Task: estimate the DFT (PBEsol) result for a freestanding sheet of HfNbS4 (remark: doubtful: it includes the strain energy of another functional's geometry).
Answer: energy of mixing from HfS2 and NbS2 as such sheets 50.18 meV/atom

Q: What does HSE06@PBE give for the (111) face of vacancy-ordered double perovskite Cs2SnBr6 (18.7 Å thick film)?
A: The electron affinity is 4.54 eV.